First-principles data

Formula, Symmetry, Method, Result
hexagonal ordered LiBa₀.₅Sr₀.₅Bi, "P6̄m2, No. 187", r²SCAN+rVV10, conduction-band effective mass 0.42 m_e
cubic sodium magnesium trifluoride, -, HSE06, theoretical Eg (direct) 8.80 eV
rhombohedral K₃Cu₃N₂, "R3̄m, No. 166", DD-r²SCANH with spin-orbit coupling, DD-r²SCANH Eg(min. direct) − Eg(fundamental) 0.10 eV
tetragonal CaPd₂Si₂, "I4/mmm, No. 139", r²SCAN, electrical resistivity at 300 K 18 μΩ cm